Computed values

[HSE06] TaZr4Ge3 (space group I4/mcm, tetragonal): density of electronic states g(E) within roughly 0.4 eV on either side of the Fermi level = 0.457 states/eV per atom